DFT results

formula & symmetry & functional & result \\
\hline
CoBO$_3$ & R$\bar{3}$c, rhombohedral & r2SCAN+U & per-atom electron population of the occupied Co(3d) states 7.1; cobalt 3d band centre (filled states only, valence band top at zero) -2.61 eV; per-atom electron population of the occupied B(2p) states 1.0; boron 2p band centre (filled states only, valence band top at zero) -5.59 eV; per-atom electron population of the occupied O(2p) states 4.9; oxygen 2p band centre (filled states only, valence band top at zero) -4.06 eV \\
laurionite-type lead hydroxide iodide & - & r2SCAN & per-atom electron population of the occupied H(1s) states 0.3; hydrogen 1s band centre (filled states only, valence band top at zero) -6.02 eV; per-atom electron population of the occupied I(5p) states 5.4; iodine 5p band centre (filled states only, valence band top at zero) -1.00 eV \\
Cs$_2$PuP$_2$O$_8$ & P$\bar{3}$m1, trigonal & r2SCAN+U & per-atom electron population of the occupied P(3p) states 1.0; phosphorus 3p band centre (filled states only, valence band top at zero) -4.86 eV; per-atom electron population of the occupied O(2p) states 5.0; oxygen 2p band centre (filled states only, valence band top at zero) -2.53 eV \\
Li16Ta2ON8 & R-3 & r2SCAN & per-atom electron population of the occupied Ta(5d) states 3.0; tantalum 5d band centre (filled states only, valence band top at zero) -2.30 eV; per-atom electron population of the occupied O(2p) states 5.5; oxygen 2p band centre (filled states only, valence band top at zero) -2.30 eV; per-atom electron population of the occupied N(2p) states 4.6; nitrogen 2p band centre (filled states only, valence band top at zero) -1.34 eV \\
Sn$_2$Cu$_2$La$_3$ & Immm, orthorhombic & r2SCAN & per-atom electron population of the occupied La(5d) states 2.1; normalized first moment of the occupied La 5d projected density of states about E$_F$ -1.69 eV; per-atom electron population of the occupied La(4f) states 0.1; normalized first moment of the occupied La 4f projected density of states about E$_F$ -1.27 eV; per-atom electron population of the occupied Cu(3d) states 9.7; normalized first moment of the occupied Cu 3d projected density of states about E$_F$ -2.95 eV \\
HfZnGe & P4/nmm & r2SCAN & per-atom electron population of the occupied Ge(4p) states 3.3; normalized first moment of the occupied Ge 4p projected density of states about E$_F$ -4.11 eV \\
CaHfP$_2$O$_8$ & Pnma, orthorhombic & r2SCAN & per-atom electron population of the occupied Hf(5d) states 1.7; hafnium 5d band centre (filled states only, valence band top at zero) -3.95 eV; per-atom electron population of the occupied P(3p) states 1.0; phosphorus 3p band centre (filled states only, valence band top at zero) -4.98 eV; per-atom electron population of the occupied O(2p) states 5.0; oxygen 2p band centre (filled states only, valence band top at zero) -2.67 eV \\
Hf2Cr3Fe & C2/m & r2SCAN & per-atom electron population of the occupied Hf(5d) states 3.1; normalized first moment of the occupied Hf 5d projected density of states about E$_F$ -1.84 eV; per-atom electron population of the occupied Cr(3d) states 5.1; normalized first moment of the occupied Cr 3d projected density of states about E$_F$ -1.80 eV; per-atom electron population of the occupied Fe(3d) states 6.7; normalized first moment of the occupied Fe 3d projected density of states about E$_F$ -2.28 eV \\
V$_2$Hf$_3$Ge$_3$ & P6$_3$/mcm, hexagonal & r2SCAN & per-atom electron population of the occupied Ge(4p) states 3.1; normalized first moment of the occupied Ge 4p projected density of states about E$_F$ -3.53 eV \\
Sc4ZrCu & P4/mmm & r2SCAN & per-atom electron population of the occupied Sc(3d) states 1.8; normalized first moment of the occupied Sc 3d projected density of states about E$_F$ -1.13 eV; per-atom electron population of the occupied Zr(4d) states 3.3; normalized first moment of the occupied Zr 4d projected density of states about E$_F$ -1.11 eV; per-atom electron population of the occupied Cu(3d) states 9.7; normalized first moment of the occupied Cu 3d projected density of states about E$_F$ -3.45 eV \\
Be3(PO4)2·2H2O & C2/c & r2SCAN & per-atom electron population of the occupied H(1s) states 0.4; hydrogen 1s band centre (filled states only, valence band top at zero) -6.87 eV; per-atom electron population of the occupied P(3p) states 1.1; phosphorus 3p band centre (filled states only, valence band top at zero) -5.06 eV; per-atom electron population of the occupied O(2p) states 5.0; oxygen 2p band centre (filled states only, valence band top at zero) -2.97 eV \\
Zr$_4$Mg$_2$Sc & Cmmm, orthorhombic & r2SCAN & per-atom electron population of the occupied Sc(3d) states 1.8; normalized first moment of the occupied Sc 3d projected density of states about E$_F$ -1.03 eV; per-atom electron population of the occupied Zr(4d) states 3.2; normalized first moment of the occupied Zr 4d projected density of states about E$_F$ -1.39 eV \\